Calculations on the (150) surface plane of H1 O2 Tl1 in Cmc2_1 with r2SCAN+rVV10 yield a surface energy per unit area of 0.67 J/m². With r²SCAN, we obtain for the (0001) surface plane of Hf6Pt8C3 (hafnium platinum carbide) in P-3 a surface energy per unit area of 0.82 J/m². Calculations on the (130) surface of WMo in Cmmm with r²SCAN yield a surface energy per unit area of 3.57 J/m². Calculations on the (101) surface plane of K2TiS3 (potassium titanium sulfide) in Cmcm with r2SCAN+rVV10 yield a surface energy per unit area of 0.40 J/m². Calculations on the (101) surface plane of W2O7 (tungsten oxide) in I-4 with r²SCAN (remark: may be polar) yield a surface energy per unit area of 0.75 J/m². With r2SCAN+rVV10, we obtain for the (111) surface plane of intermetallic ThZrBi in P4/nmm a surface energy per unit area of 1.39 J/m². Calculations on the (001) surface plane of TlZr2S4 (thallium zirconium sulfide) in P2_1/m with r²SCAN yield a surface energy per unit area of 0.13 J/m². Calculations on the (310) surface of ThPtSn in F-43m with r²SCAN yield a surface energy per unit area of 1.43 J/m². With r²SCAN, we obtain for the (001) surface plane of reidite (zirconium silicate) a surface energy per unit area of 1.15 J/m². With r²SCAN, we obtain for the (130) surface plane of Zr3Al6Ge (zirconium aluminum germanide) in Cmmm a surface energy per unit area of 1.49 J/m². With r²SCAN, we obtain for the (2-1-13) surface of Ta8C6N3 in P-31m a surface energy per unit area of 1.71 J/m². Calculations on the (11-2) surface of In4SbAsP2 in C2 with r2SCAN+rVV10 yield a surface energy per unit area of 0.71 J/m².